{"formula": "bare monoclinic WO3(001)", "case": "ordered monolayer of the thiol C7H8S (R-SH → RS* + H*, R = benzyl, H* on a surface anion), 1.84 molecules per nm², 1 per cell", "xc": "optB88-vdW on rev-vdW-DF2 geometries", "remark": "this kind of calculation missed its lab check; such changes were mostly too negative; protons moved, so the layer isn't quite the equation's product", "work function shift ΔΦ on coating (vacuum-level step, excluding band bending) [eV]": -1.27}
{"formula": "pristine (110) facet of Ta", "case": "ordered monolayer of the thiol C11H24OS (R-SH → RS* + ½ H2, R = 11-hydroxyundecyl), 5.21 × 10¹⁴ molecules/cm², 2 per cell", "xc": "optB88-vdW on rev-vdW-DF2 geometries", "remark": "this kind of calculation missed its lab check; such changes were mostly too negative; noisy by about 0.05 eV", "ΔΦ [eV]": -1.90}
{"formula": "OH-terminated α-quartz SiO2(0001) with 9.7 geminal OH groups per nm²", "case": "ordered monolayer of the aminosilane C11H19NSi (O-H* + R-SiMe2(NMe2) → O-SiMe2R* + HNMe2, R = benzyl), 2.44 × 10¹⁴ molecules/cm², 2 per cell", "xc": "rev-vdW-DF2", "remark": "this kind of calculation missed its lab check; such changes were mostly too negative", "work function shift ΔΦ on coating (vacuum-level step, excluding band bending) [eV]": -0.72}
{"formula": "uncoated GaN(10-10) substrate", "case": "ordered monolayer of the phosphonic acid C6H2F5O3P (R-PO(OH)2 → RPO3H* + H*, R = pentafluorophenyl, H* on a surface anion), 4.06 × 10¹⁴ molecules/cm², 2 per cell", "xc": "r²SCAN+rVV10 on rev-vdW-DF2 geometries", "remark": "this kind of calculation missed its lab check; such changes were mostly too negative; protons moved, so the layer isn't quite the equation's product", "work function shift ΔΦ on coating (vacuum-level step, excluding band bending) [eV]": 1.77}
{"formula": "pristine (111) facet of Ni", "case": "ordered monolayer of the phosphonic acid C6H7O3P (R-PO(OH)2 → RPO3* + H2, R = phenyl), 3.85 × 10¹⁴ molecules/cm², 2 per cell", "xc": "r²SCAN+rVV10 on rev-vdW-DF2 geometries", "remark": "this kind of calculation missed its lab check; such changes were mostly too negative", "ΔΦ [eV]": -1.07}
{"formula": "uncoated TiN(100) substrate", "case": "ordered monolayer of the alcohol C18H38O (R-OH → RO* + ½ H2, R = octadecyl), 3.2 × 10¹⁴ molecules/cm², 2 per cell", "xc": "optB88-vdW on rev-vdW-DF2 geometries", "remark": "this kind of calculation missed its lab check; such changes were mostly too negative; noisy by about 0.05 eV", "ΔΦ [eV]": 0.23}
{"formula": "pristine (111) facet of Al", "case": "ordered monolayer of the phosphonic acid C12H27O3P (R-PO(OH)2 → RPO3H* + ½ H2, R = dodecyl), 4.84 × 10¹⁴ molecules/cm², 1 per cell", "xc": "r²SCAN+rVV10 on rev-vdW-DF2 geometries", "remark": "this kind of calculation missed its lab check; such changes were mostly too negative; a thicker slab binds a little more weakly", "ΔΦ [eV]": -2.24}
{"formula": "bare tetragonal SrTiO3(001), SrO-ended", "case": "ordered monolayer of the phosphonic acid C6H7O3P (R-PO(OH)2 → RPO3H* + H*, R = phenyl, H* on a surface anion), 3.3 × 10¹⁴ molecules/cm², 1 per cell", "xc": "rev-vdW-DF2", "remark": "this kind of calculation missed its lab check; such changes were mostly too negative; protons moved, so the layer isn't quite the equation's product", "work function shift ΔΦ on coating (vacuum-level step, excluding band bending) [eV]": 2.40}
{"formula": "Ge(111), with one H on each top Ge atom", "case": "ordered monolayer of the alkene C12H7F17 (Ge-H* + R-CH=CH2 → Ge-CH2CH2R*, R = 1H,1H,2H,2H-perfluorodecyl), 2.89 molecules per nm², 2 per cell", "xc": "r²SCAN+rVV10 on rev-vdW-DF2 geometries", "remark": "this kind of calculation missed its lab check; such changes were mostly too negative", "work function shift ΔΦ on coating (vacuum-level step, excluding band bending) [eV]": 0.60}
{"formula": "pristine (0001) facet of Co", "case": "ordered monolayer of the thiol C11H25NS (R-SH → RS* + ½ H2, R = 11-aminoundecyl), 3.81 × 10¹⁴ molecules/cm², 1 per cell", "xc": "optB88-vdW on rev-vdW-DF2 geometries", "remark": "this kind of calculation missed its lab check; such changes were mostly too negative; noisy by about 0.05 eV", "ΔΦ [eV]": -2.02}
{"formula": "pristine (0001) facet of Ti", "case": "ordered monolayer of the carboxylic acid C13H26O2 (R-COOH → RCOO* + ½ H2, R = dodecyl), 4.49 × 10¹⁴ molecules/cm², 1 per cell", "xc": "r²SCAN+rVV10 on rev-vdW-DF2 geometries", "remark": "this kind of calculation missed its lab check; r2SCAN+rVV10's magnetism here may be an artefact; such changes were mostly too negative; a carboxylate has bent over, and binds through its carbon too; without spin, though the layer may be magnetic", "ΔΦ [eV]": -1.70}
{"formula": "bare monoclinic HfO2(001)", "case": "ordered monolayer of the thiol C7H8S (R-SH → RS* + H*, R = benzyl, H* on a surface anion), 2.53 molecules per nm², 2 per cell", "xc": "rev-vdW-DF2", "remark": "this kind of calculation missed its lab check; such changes were mostly too negative; the surface may rebuild to a lower form; includes a rearrangement of the surface", "work function shift ΔΦ on coating (vacuum-level step, excluding band bending) [eV]": -0.61}
{"formula": "pristine m-ZrO2(001)", "case": "ordered monolayer of the carboxylic acid C11H5F17O2 (R-COOH → RCOO* + H*, R = 1H,1H,2H,2H-perfluorodecyl, H* on a surface anion), 3.73 × 10¹⁴ molecules/cm², 1 per cell", "xc": "rev-vdW-DF2", "remark": "this kind of calculation missed its lab check; such changes were mostly too negative; the surface may rebuild to a lower form; includes a rearrangement of the surface", "work function shift ΔΦ on coating (vacuum-level step, excluding band bending) [eV]": 0.28}
{"formula": "bare SnO2(110) in the rutile structure", "case": "ordered monolayer of the phosphonic acid C7H9O3P (R-PO(OH)2 → RPO3H* + H*, R = benzyl, H* on a surface anion), 2.33 × 10¹⁴ molecules/cm², 1 per cell", "xc": "rev-vdW-DF2", "remark": "this kind of calculation missed its lab check; sensitive to the slab's thickness; such changes were mostly too negative; protons moved, so the layer isn't quite the equation's product", "work function shift ΔΦ on coating (vacuum-level step, excluding band bending) [eV]": -1.04}
{"formula": "bare Ag(111)", "case": "ordered monolayer of the phosphonic acid C11H25O3P (R-PO(OH)2 → RPO3H* + ½ H2, R = undecyl), 4.63 molecules per nm², 1 per cell", "xc": "BEEF-vdW on rev-vdW-DF2 geometries", "remark": "this kind of calculation missed its lab check; such changes were mostly too negative", "ΔΦ [eV]": -0.50}
{"formula": "clean β-Mo2N (001) surface", "case": "ordered monolayer of the phosphonic acid C12H27O3P (R-PO(OH)2 → RPO3H* + ½ H2, R = dodecyl), 3.69 × 10¹⁴ molecules/cm², 2 per cell", "xc": "optB88-vdW on rev-vdW-DF2 geometries", "remark": "this kind of calculation missed its lab check; r2SCAN+rVV10's magnetism here may be an artefact; such changes were mostly too negative; noisy by about 0.05 eV; protons moved, so the layer isn't quite the equation's product", "ΔΦ [eV]": -1.13}